{"formula": "K5Ca2Bi3", "sg": "I4/mmm", "xc": "GGA-PBE", "remark": "doubtful", "C44 [GPa]": 10.60, "Poisson's ratio (Hill)": 0.237, "longitudinal wave velocity of the polycrystalline aggregate [km s⁻¹]": 2.849, "transverse sound velocity vt of the polycrystalline aggregate [km s⁻¹]": 1.672, "Debye temperature derived from elastic moduli [K]": 158.5}
{"formula": "LaY₂AlO₆", "sg": "R3, #146", "xc": "MACE-MPA-0+D3(BJ) (machine-learned potential)", "C44 [GPa]": 53.79, "Poisson's ratio (Hill)": 0.334}
{"formula": "SnPb₃I₈", "sg": "P-3m1, #164", "xc": "PBE+D3(BJ)", "C44 [GPa]": 7.05, "maximum phonon frequency at Γ (simulation cell) [cm-1]": 121.5, "ΔH_mix relative to PbI₂ (P-3m1) and SnI₂ (P-3m1) [meV/atom]": 0.297, "Poisson's ratio (Hill)": 0.283}
{"formula": "HfTiBN", "sg": "R3m", "xc": "PET-OMat-S (machine-learned potential)", "C44 [GPa]": 145.9}
{"formula": "Pb₄SnSe₅", "sg": "I4/mmm, #139", "xc": "GGA-PBEsol", "C44 [GPa]": 17.17, "Poisson's ratio (Hill)": 0.263, "longitudinal wave velocity of the polycrystalline aggregate [km s⁻¹]": 3.435, "transverse sound velocity vt of the polycrystalline aggregate [km s⁻¹]": 1.947, "Debye temperature derived from elastic moduli [K]": 212.3}
{"formula": "NaYBi", "sg": "I4/mmm, #139", "xc": "MACE-MPA-0 (machine-learned potential)", "C44 [GPa]": 17.42}
{"formula": "W₂Cr₂PN₃", "sg": "P3m1, #156", "xc": "PET-OMat-S (machine-learned potential)", "C44 [GPa]": 157.0, "maximum phonon frequency at Γ (simulation cell) [cm-1]": 532.5, "ΔH_mix relative to WCrN₂ (P3m1) and WCrP₂ (P3m1) [meV/atom]": 102.5, "Poisson's ratio (Hill)": 0.223, "longitudinal wave velocity of the polycrystalline aggregate [km s⁻¹]": 6.399, "transverse sound velocity vt of the polycrystalline aggregate [km s⁻¹]": 3.821}
{"formula": "TiSiC₂", "sg": "R3m, #160", "xc": "PET-MAD-S 1.6 (machine-learned potential)", "C44 [GPa]": 65.44, "Poisson's ratio (Hill)": 0.271, "longitudinal wave velocity of the polycrystalline aggregate [km s⁻¹]": 9.370, "transverse sound velocity vt of the polycrystalline aggregate [km s⁻¹]": 5.254, "Debye temperature derived from elastic moduli [K]": 767.5}
{"formula": "BaPd₂PAs", "sg": "P4/mmm, #123", "xc": "GGA-PBEsol", "C44 [GPa]": 27.04}
{"formula": "Ba₂HfTaO₆", "sg": "P4/mmm, #123", "xc": "MACE-MPA-0 (machine-learned potential)", "C44 [GPa]": 67.89, "Poisson's ratio (Hill)": 0.281}
{"formula": "LaSi₂TaO₈", "sg": "I-4m2, #119", "xc": "SevenNet-0 (machine-learned potential)", "C44 [GPa]": 44.01}
{"formula": "Li2NbBiO6", "sg": "R-3", "xc": "MACE-MPA-0+D3(BJ) (machine-learned potential)", "C44 [GPa]": 81.47, "Poisson's ratio (Hill)": 0.269, "longitudinal wave velocity of the polycrystalline aggregate [km s⁻¹]": 6.096, "transverse sound velocity vt of the polycrystalline aggregate [km s⁻¹]": 3.428, "Debye temperature derived from elastic moduli [K]": 501.4}
{"formula": "ordered GaTe₀.₅Se₀.₅", "sg": "P-3m1, #164", "xc": "PET-OMAD-S+D3(BJ) (machine-learned potential)", "C44 [GPa]": 14.34}
{"formula": "Al5Ga3Te2Se3S3", "sg": "P3m1", "xc": "PET-OMat-S+D3(BJ) (machine-learned potential)", "C44 [GPa]": 9.37, "maximum phonon frequency at Γ (simulation cell) [cm-1]": 450.8, "ΔH_mix relative to Ga₈Te₂Se₃S₃ (P3m1) and Al₈Te₂Se₃S₃ (P3m1) [meV/atom]": 13.09}
{"formula": "ordered Ga₀.₅Al₀.₅P₀.₅Sb₀.₅", "sg": "R3m, #160", "xc": "PET-OMAD-S (machine-learned potential)", "C44 [GPa]": 28.54}
{"formula": "TiCrSb₂", "sg": "P-3m1, #164", "xc": "PET-OMat-S (machine-learned potential)", "C44 [GPa]": 82.78, "Poisson's ratio (Hill)": 0.273, "longitudinal wave velocity of the polycrystalline aggregate [km s⁻¹]": 4.445, "transverse sound velocity vt of the polycrystalline aggregate [km s⁻¹]": 2.482, "Debye temperature derived from elastic moduli [K]": 296.9}
{"formula": "ordered Cd₀.₅Zn₀.₅Te₀.₂₅Se₀.₇₅", "sg": "R3m, #160", "xc": "DFT-LDA", "remark": "doubtful", "C44 [GPa]": 17.77, "Poisson's ratio (Hill)": 0.396, "longitudinal wave velocity of the polycrystalline aggregate [km s⁻¹]": 3.581, "transverse sound velocity vt of the polycrystalline aggregate [km s⁻¹]": 1.489, "Debye temperature derived from elastic moduli [K]": 170.0}
{"formula": "CdMnTe2", "sg": "P312", "xc": "SevenNet-l3i5 (machine-learned potential)", "remark": "not the ground state", "C44 [GPa]": 7.34}
{"formula": "Hf4TiN5", "sg": "I4/mmm", "xc": "PET-MAD-S 1.6 (machine-learned potential)", "C44 [GPa]": 94.12, "Poisson's ratio (Hill)": 0.260, "longitudinal wave velocity of the polycrystalline aggregate [km s⁻¹]": 5.759, "transverse sound velocity vt of the polycrystalline aggregate [km s⁻¹]": 3.279, "Debye temperature derived from elastic moduli [K]": 483.6}
{"formula": "ordered Hf₀.₅Zr₀.₅NiSn", "sg": "R3m, #160", "xc": "PET-OMat-S+D3(BJ) (machine-learned potential)", "C44 [GPa]": 87.46}
{"formula": "SnIrO₄", "sg": "I4₁md, #109", "xc": "GGA-PBEsol", "C44 [GPa]": 90.17, "Poisson's ratio (Hill)": 0.339, "longitudinal wave velocity of the polycrystalline aggregate [km s⁻¹]": 6.201, "transverse sound velocity vt of the polycrystalline aggregate [km s⁻¹]": 3.058, "Debye temperature derived from elastic moduli [K]": 453.6}
{"formula": "Zr3Ta3Al2C4", "sg": "P-3m1", "xc": "PET-MAD-S 1.6 (machine-learned potential)", "C44 [GPa]": 145.6, "Poisson's ratio (Hill)": 0.220}
{"formula": "Fe₂Co₃Ag₃", "sg": "P4mm, #99", "xc": "PET-OMat-S (machine-learned potential)", "C44 [GPa]": 63.91}
{"formula": "Al₇P₂As₂Sb₃", "sg": "R3m, #160", "xc": "MACE-MPA-0 (machine-learned potential)", "C44 [GPa]": 27.31, "Poisson's ratio (Hill)": 0.315, "Vickers hardness (empirical model) [GPa]": 4.462}